Simulation summary

Crystal & Case & Functional & Result \\
\hline
transition state for conversion of GeH3NH2 and NH3 into GeH2(NH2)2 and H2 by homogeneous vapor-phase protonolysis & singlet path & ωB97X-D3(BJ) & imaginary frequency magnitude 1320 1/cm; length of the extra germanium-hydrogen bond connecting the two reaction partners 2.09 Å; Mayer bond index of the additional Ge–H bond joining the two reactants 0.12; Hirshfeld group charge Q of the atoms originating from the first reactant -0.15 e \\
transition state of the gas-phase ligand exchange Rh(EtCp)(CO)2 + AlH3 → RhH(CO)2 + AlH2(EtCp) & singlet path, step 2 of 2 & ωB97X-D3(BJ) & imaginary frequency magnitude 228 1/cm; length of the extra rhodium-aluminum bond connecting the two reaction partners 2.52 Å; Mayer bond index of the additional Rh–Al bond joining the two reactants 0.41; length of the extra rhodium-hydrogen bond connecting the two reaction partners 2.23 Å; Mayer bond index of the additional Rh–H bond joining the two reactants 0.15; Hirshfeld group charge Q of the atoms originating from the first reactant 0.09 e \\